Calculated properties

compound; space group; method; computed energy gap [eV]
Mn2CoGa3; P4/mmm; PBEsol+DMFT; 0.00